r²SCAN molecular dynamics predicts that one impact of a neutral 50 eV Ar atom on bare Ge(100), with buckled dimers (p(2×2)) (incident along the normal, on a line that passes 0.78 Å from Ge 3.0 Å below the top and 1.28 Å from Ge 4.4 Å below the top, slab at 0 K, depths below the host's highest atom, negative above it) (remark: one trajectory, not a mean) has an Ek(slab) after 0.8 fs of 0.00 eV, an Ek(slab) after 5 fs of 0.00 eV, an Ek(slab) after 9.2 fs of 0.00 eV, an Ek(slab) after 13.4 fs of 0.00 eV, an Ek(slab) after 17.6 fs of 0.01 eV and an Ek(slab) after 22 fs of 0.10 eV.